Simulation summary

hydroxylated wurtzite ZnO(0001) (5.6 bridging OH/nm²), reaction O-[C3H9Si]* + MoCl5 → O-MoCl4* + [C3H9Si]Cl at a full inhibitor layer of (dimethylamino)trimethylsilane (bound by SiMe3(NMe2) + H* → SiC3H9* + C2H7N; 2.8 per nm²), 1.44 nm² of surface per supercell by r2SCAN+rVV10 (remark: not checked against measurements; a surface atom is drawn up, over an unknown barrier; may be too low, as electrons probably enter the slab's coarsely sampled conduction band; other bonds change too; the polar slab has an unscreened field) => reaction energy (from the separated reactants to the adsorbed products) -2.16 eV, reaction energy (from the separated reactants to the separated products) -2.14 eV
disordered RuO2 layer on Ru(0001), with 3.8 OH per nm² (a model of ruthenium's native oxide), reaction C4H9S* → C4H9* + S* at a full inhibitor layer of butanethiol (bound by BuSH + OH* → C4H9S* + H2O; 3.8 per nm²), 1.57 nm² cell by rev-vdW-DF2//r2SCAN+rVV10 (remark: r2SCAN+rVV10 missed its lab check on layers' densities and losses; a structure isn't fully relaxed; its electronic state is in doubt; one patch of a glass that a learned potential made; the products may lie far above their lowest places) => reaction energy (to the adsorbed products) 1.32 eV
amorphous HfO$_2$ with 6.7 OH per 100 Å² of surface, reaction Hf(NEtMe)4 → HfC12H32N4(H)* (in which the surface's O-H bond parts, with what it took from the surface in brackets; Hf(NEtMe)4 = tetrakis(ethylmethylamido)hafnium) at a full inhibitor layer of ethanol (bound by EtOH + OH* → C2H5O* + H2O; 5.9 per nm²), less one molecule per cell,, lateral cell area 1.19 nm², under 10 Pa of gas by transition-state theory on optB88-vdW//r2SCAN+rVV10 (remark: not checked against measurements; a product has no bond to the surface, and might desorb; an unconfirmed saddle; one patch of a glass that a learned potential made; with estimated vibrations) => log10 of the reverse rate constant in s⁻¹ (250 °C) 12.7
clean Cu(111) surface, reaction [C6H6N]* + Hf(MeCp)2Me2 → Me* + [C6H6N]Hf(MeCp)2Me (Hf(MeCp)2Me2 = dimethylbis(methylcyclopentadienyl)hafnium) at a full inhibitor layer of aniline (bound by aniline → C6H6N* + ½ H2; 5.4 per nm²), 1.48 nm² of surface per supercell by r2SCAN+rVV10 (remark: not checked against measurements; a surface atom is drawn up, over an unknown barrier) => reaction energy (from the separated reactants to the adsorbed products) 1.16 eV
pristine (100) surface of TiN, tricarbonyl(trimethylenemethane)ruthenium adsorbed on a full inhibitor layer of phenylphosphonic acid (bound by PhPO3H2 → PC6H6O3* + ½ H2; 4.5 per nm²), less one molecule per cell,, lateral cell area 1.78 nm², under 10 Pa of gas by transition-state theory on rev-vdW-DF2//r2SCAN+rVV10 (remark: not checked against measurements; with estimated vibrations) => log10 of the equilibrium fractional coverage by the intact molecule, ignoring reactions (250 °C) -9.9
clean Ru(0001) surface, reaction Al(iBu)3 → Al(iBu)2* + iBu* (Al(iBu)3 = triisobutylaluminium) at a full inhibitor layer of butanethiol (bound by BuSH → C4H9S* + ½ H2; 5.7 per nm²), lateral cell area 1.57 nm², under 10 Pa of gas by transition-state theory on optB88-vdW//r2SCAN+rVV10 (remark: not checked against measurements; a surface atom is drawn up, over an unknown barrier; from a constrained structure, not a true saddle; the final products' energy is unknown; the top may be a constrained point on the way into the layer; with estimated vibrations) => log10 of the net rate per site in s⁻¹, ignoring competing reactions (150 °C) -76.0, log10 of the net rate per site in s⁻¹, ignoring competing reactions (250 °C) -62.0, log10 of the net rate per site in s⁻¹, ignoring competing reactions (350 °C) -52.4
amorphous Si$_3$N$_4$ slab terminated by F (4.3 per nm²) and NH (4.3 per nm²), tetrakis(ethylmethylamido)hafnium adsorbed, lateral cell area 1.16 nm², under 10 Pa of gas by transition-state theory on optB88-vdW//r2SCAN+rVV10 (remark: not checked against measurements; crowded by its periodic images; one patch of a glass that a learned potential made; the slab has a lower form) => log10 of the equilibrium fractional coverage by the intact molecule, ignoring reactions (250 °C) -4.4
amorphous SiO2 with 4.1 OH per nm², reaction [C7H5O2]* + Ru(tmm)(CO)3 → [C7H5O2]Ru(tmm)(CO)2* + CO (Ru(tmm)(CO)3 = tricarbonyl(trimethylenemethane)ruthenium) at a full inhibitor layer of benzoic acid (bound by PhCOOH + OH* → C7H5O2* + H2O; 3.4 per nm²), 1.45 nm² cell, gas at 10 Pa by transition-state theory on HSE06-D3(BJ)//r2SCAN+rVV10 (remark: not checked against measurements; one patch of a glass that a learned potential made; the slab has a lower form; with estimated vibrations) => log10 of the net rate per site in s⁻¹, ignoring competing reactions (150 °C) -18.9, log10 of the net rate per site in s⁻¹, ignoring competing reactions (250 °C) -15.6, log10 of the net rate per site in s⁻¹, ignoring competing reactions (350 °C) -13.4
clean W(110) surface, reaction ZrCp(NMe2)3 → C11H22N3Zr* + H* (by C-H scission; ZrCp(NMe2)3 = (cyclopentadienyl)tris(dimethylamido)zirconium) at a full inhibitor layer of butanethiol (bound by BuSH → C4H9S* + ½ H2; 6.1 per nm²), lateral cell area 1.48 nm², under 10 Pa of gas by transition-state theory on rev-vdW-DF2//r2SCAN+rVV10 (remark: not checked against measurements; from a constrained structure, not a true saddle; the final products' energy is unknown; with estimated vibrations) => log10 of the net rate per site in s⁻¹, ignoring competing reactions (150 °C) -87.8, log10 of the net rate per site in s⁻¹, ignoring competing reactions (250 °C) -72.4, log10 of the net rate per site in s⁻¹, ignoring competing reactions (350 °C) -61.9
model native oxide of Mo: a-MoO$_3$, 4.1 OH nm⁻², reaction Ru(tmm)(CO)3 → Ru(tmm)(CO)2* + CO (Ru(tmm)(CO)3 = tricarbonyl(trimethylenemethane)ruthenium) at a full inhibitor layer of acetic acid (bound by AcOH + OH* → C2H3O2* + H2O; 4.1 per nm²), lateral cell area 1.46 nm², under 10 Pa of gas by transition-state theory on HSE06-D3(BJ)//r2SCAN+rVV10 (remark: not checked against measurements; a structure isn't fully relaxed; from a constrained structure, not a true saddle; one patch of a glass that a learned potential made; the reference layer relaxed to a lower form; with estimated vibrations) => log10 of the rate constant of the reaction from the adsorbed state in s⁻¹ (250 °C) -2.2, log10 of the reverse rate constant in s⁻¹ (250 °C) 7.4
NiSi(010) without adsorbates, in the Pnma convention that takes b as the shortest axis, reaction C4H9S* → C4H8 + SH* at a full inhibitor layer of butanethiol (bound by BuSH → C4H9S* + H*; 4.4 per nm²), 1.13 nm² of surface per supercell by rev-vdW-DF2//r2SCAN+rVV10 (remark: r2SCAN+rVV10 missed its lab check on layers' densities and losses; the slab has a lower form) => activation barrier 1.41 eV, reaction energy (to the adsorbed products) 0.97 eV, reaction energy (to the separated products) 1.45 eV, desorption energy of the gaseous product 0.48 eV
distorted bare cubic TaN(100) surface, reaction Hf(NMe2)4 → C8H23HfN4* + H* (by C-H scission, on the surface's metal atoms; Hf(NMe2)4 = tetrakis(dimethylamido)hafnium) at a full inhibitor layer of (dimethylamino)trimethylsilane (bound by SiMe3(NMe2) → SiC5H14N* + ½ H2; 1.9 per nm²), 1.54 nm² of surface per supercell by optB88-vdW//r2SCAN+rVV10 (remark: not checked against measurements; its electronic state is in doubt; the ideal slab's distortion is peculiar to this cell) => reaction energy (from the separated reactants to the adsorbed products) -1.70 eV
clean Co(0001) surface, reaction Ru(tmm)(CO)3 → Ru(tmm)(CO)2* + CO* (Ru(tmm)(CO)3 = tricarbonyl(trimethylenemethane)ruthenium) at a full inhibitor layer of ethanol (bound by EtOH → C2H5O* + ½ H2; 5.4 per nm²), less one molecule per cell,, lateral cell area 1.47 nm², under 10 Pa of gas by transition-state theory on optB88-vdW//r2SCAN+rVV10 (remark: not checked against measurements; from a constrained structure, not a true saddle; the reference layer relaxed to a lower form; the top may be a constrained point on the way into the layer; with estimated vibrations) => log10 of the rate constant of the reaction from the adsorbed state in s⁻¹ (250 °C) 2.3
bare WC(0001), ending in W, reaction HfCp(NMe2)3 → Hf(C5H5)(NMe2)2* + NMe2* (HfCp(NMe2)3 = (cyclopentadienyl)tris(dimethylamido)hafnium), 0.88 nm² cell by RPBE//r2SCAN+rVV10 (remark: not checked against measurements) => reaction energy (from the separated reactants to the adsorbed products) 1.21 eV
molybdenum (110) surface with an ordered (2×1) oxygen adlayer in three-fold hollows at half-monolayer coverage, reaction MoO2Cl2 → MoOCl2* + O* at a full inhibitor layer of butanethiol (bound by BuSH → C4H9S* + ½ H2; 5.0 per nm²), less one molecule per cell,, lateral cell area 1.82 nm², under 10 Pa of gas by transition-state theory on rev-vdW-DF2//r2SCAN+rVV10 (remark: not checked against measurements; from a constrained structure, not a true saddle; the inhibitors move aside, over an unknown barrier; the reference layer relaxed to a lower form; the top may be a constrained point on the way into the layer; with estimated vibrations) => Arrhenius activation energy of the reaction from the adsorbed state (400 °C) 0.75 eV, log10 of the rate constant of the reaction from the adsorbed state in s⁻¹ (400 °C) 6.2, log10 of the reverse rate constant in s⁻¹ (400 °C) 2.4, log10 of the forward rate per site in s⁻¹, ignoring the reverse reaction (400 °C) -3.0